Calculated properties

| crystal | space group | system | method | remark | result |
|---|---|---|---|---|---|
| LaCuSb | P-6m2, hexagonal | cell parameters taken from LaPtSb | PBEsol | - | DOS near EF (about ±0.2 eV) 0.847 states/eV per atom; mean Fermi speed 3.056 10⁵ m/s; direction-averaged Drude plasma frequency 3.260 eV; Drude ħω_p (ab-plane component) 3.322 eV; ħω_p,c 3.133 eV; direction-averaged ρλ 16.47 10⁻¹⁶ Ω m² |
| SrLiSi | P63/mmc, hexagonal | - | HSE06 | doubtful | DOS near EF (about ±0.2 eV) 0.505 states/eV per atom |
| Cr3N2 | R-3m, rhombohedral | - | SCAN+rVV10 | - | DOS near EF (about ±0.2 eV) 0.708 states/eV per atom |
| Ba2Pd2SiGe5 | Amm2, orthorhombic | +2.4% shear, axes [010] and [100] | r²SCAN | - | DOS near EF (about ±0.2 eV) 0.352 states/eV per atom; ΔE vs. the undeformed cell 0.681 meV/atom; shear stress 0.585 GPa |
| Sc2MoB6 | P6/mmm, hexagonal | - | LDA | - | DOS near EF (about ±0.2 eV) 0.135 states/eV per atom |
| NiAuIn2 | R3m, rhombohedral | - | LDA | - | DOS near EF (about ±0.2 eV) 0.501 states/eV per atom; mean Fermi speed 6.115 10⁵ m/s |
| Mo2ReSSe5 | Cm | - | optB86b-vdW | - | DOS near EF (about ±0.2 eV) 0.530 states/eV per atom |
| PtNi2Si4 | R-3m, rhombohedral | P = 9 GPa | r2SCAN+rVV10 | - | DOS near EF (about ±0.2 eV) 0.243 states/eV per atom |
| Ta3Ru | P4/mmm | - | HSE12s+SOC | - | DOS near EF (about ±0.2 eV) 0.324 states/eV per atom; mean Fermi speed 6.626 10⁵ m/s |
| Mo6Ge2P | P-62m, hexagonal | cell parameters taken from V6Ge2P | PBEsol | - | DOS near EF (about ±0.2 eV) 0.627 states/eV per atom |
| Pt5CdP | P4/mmm | - | LDA | - | DOS near EF (about ±0.2 eV) 0.447 states/eV per atom |
| Ta2W7 | P-3m1, trigonal | - | HSEsol | - | DOS near EF (about ±0.2 eV) 0.281 states/eV per atom |
| Ti3Ir | Cmcm | - | HSE06 | - | DOS near EF (about ±0.2 eV) 0.362 states/eV per atom |
| MoP | P-6m2 | -1.5% biaxial strain in the (11-20) plane | HSE06 | - | DOS near EF (about ±0.2 eV) 0.291 states/eV per atom; mean Fermi speed 7.807 10⁵ m/s; ΔE vs. the undeformed cell 10.90 meV/atom; average of the two in-plane principal stresses (tension taken as positive) -8.327 GPa |
| BaCrNiAs2 | I-4m2, tetragonal | P = 8 GPa | vdW-DF-cx | - | DOS near EF (about ±0.2 eV) 0.503 states/eV per atom; spin polarization near the Fermi level 43.92 %; maximum spin magnetic moment on a single atom 2.118 μB |
| HfRhNiCu | Pmmm, orthorhombic | - | OFR2 | - | DOS near EF (about ±0.2 eV) 0.281 states/eV per atom; mean Fermi speed 2.951 10⁵ m/s |
| Ru3Al2Sn | P-3m1 | - | optB88-vdW | - | DOS near EF (about ±0.2 eV) 0.621 states/eV per atom |
| C15 NbCo2 | Fd-3m, cubic | - | HSE12s | - | DOS near EF (about ±0.2 eV) 0.644 states/eV per atom |
| PbSbTe3 | P21/m, monoclinic | - | SCAN+rVV10 | - | DOS near EF (about ±0.2 eV) 0.441 states/eV per atom |
| AgSn2 | Fm-3m, cubic | +1.6% biaxial strain in (111), no Poisson relaxation | vdW-DF | doubtful | DOS near EF (about ±0.2 eV) 0.650 states/eV per atom; mean Fermi speed 9.129 10⁵ m/s |
| BaMnSi | P4/nmm | - | r2SCAN+D3(BJ) | - | DOS near EF (about ±0.2 eV) 0.708 states/eV per atom; spin polarization near the Fermi level -19.17 %; maximum spin magnetic moment on a single atom 3.776 μB |
| NbW2CN2 | Cm, monoclinic | - | PBEsol | - | DOS near EF (about ±0.2 eV) 0.303 states/eV per atom; Voigt–Reuss–Hill shear modulus 249.9 GPa; E_VRH 616.5 GPa; direction-averaged Drude plasma frequency 4.650 eV; direction-averaged ρλ 12.22 10⁻¹⁶ Ω m²; isotropic Poisson ratio (VRH) 0.233 |
| ordered Sn0.5Ge2.5C | Cmm2, orthorhombic | P = 8 GPa | LDA | - | DOS near EF (about ±0.2 eV) 0.203 states/eV per atom |
| PdIrGeSi | P4mm | - | SG4 | - | DOS near EF (about ±0.2 eV) 0.476 states/eV per atom; mean Fermi speed 5.025 10⁵ m/s |